r²SCAN run on cubic WZn3N4 (P-43m, no. 215) finished: atomic volume = 12 Å³ per atom
GGA-PBE run on Cs2Te (I41/amd) finished: atomic volume = 85 Å³ per atom
r2SCAN+rVV10 run on triclinic Au5Ag3S4 (P1, no. 1) finished: heat of formation = -0.1 eV per atom
HSE run on MgTiH4 (P4/mmm) finished: calculated band gap = 0.2 eV
r2SCAN+rVV10 run on orthorhombic CoOHF finished: atomic volume = 9 Å³ per atom
r²SCAN run on Mn2CoNiAs2 (P-4m2) finished: mass density = 7.24 g/cm³, formation energy with respect to competing phases = 45 meV atom⁻¹, cohesive energy = 3.92 eV per atom, D(EF) = 0.37 per eV per atom
r2SCAN+U run on CsMnF3 (P63/mmc) finished: atomic volume = 19 Å³ per atom
HSE run on Li3VS4 (P-43m) finished: calculated min. direct gap = 3.27 eV
r2SCAN+rVV10 run on monoclinic HfBiKS4 (Cm, no. 8) finished: atomic volume = 28 Å³ per atom
HSE06+D3 run on pyrite-type PtO2 finished: calculated min. direct gap = 1.75 eV, mass density = 13.16 g/cm³, formation energy with respect to competing phases = 37 meV atom⁻¹; vs measured: PtO2 (P-3m1): density 10.2 g/cm³
r2SCAN+rVV10 run on cubic Be2Gd (Fd-3m, no. 227) finished: largest atom-resolved magnetic moment = 7.15 μ_B, magnetisation μ0M = 0.00 T, absolute DOS spin polarization at EF = 0.0 %, energy advantage of parallel spin alignment over the best alternative arrangement = -63 meV per magnetic atom
PET-MAD, harmonic (on a structure that the potential relaxed and DFT didn't) run on Tl5Cd2F13 (I4/mmm) finished: MLIP-predicted lowest ω_opt(Γ) (< 0 if imaginary) = -23 cm⁻¹, ML-potential frequency of the top Gamma-point phonon excluding the LO shift = 535 cm⁻¹, minimum phonon frequency over cell-doubling q-points with a machine-learned interatomic potential (negative values denote imaginary frequencies) = -42 cm⁻¹, most negative phonon frequency (MLIP, 0 if no imaginary modes) = -42 cm⁻¹, highest phonon wavenumber calculated with a machine-learning force field = 535 cm⁻¹
r²SCAN run on tetragonal InPt2ScLu (P4/mbm, no. 127) finished: heat of formation = -1.2 eV per atom
HSE run on monoclinic AuAgBr3Cl (C2, no. 5) finished: calculated min. direct gap = 1.69 eV
HSE run on monoclinic Sm2O3 finished: mass density = 7.76 g/cm³; vs measured: density 7.43 g/cm³ (monoclinic)
r²SCAN run on tetragonal BeRe2Si3 (I41md, no. 109) finished: heat of formation = -0.4 eV per atom